Computed values

Compound; System; Functional; Mean length of the stretching bonds [Å]
(101) surface of α-cristobalite SiO2 with 4.9 Q³ silanols/nm²; "band of the Si-O stretch of OH bonded to Hf and Si (mixed with the torsion of OH bonded to Si; 2 modes per cell) at the reacting site before the step Hf-O-H* + ZrCl4 → Hf-O-ZrCl3* + HCl (earlier: HfCl4 binds at O-H and loses Cl as HCl, then H2O replaces the grafted group's Cl with OH, releasing HCl (three times)), 1.6 nm² cell"; PBEsol; 1.679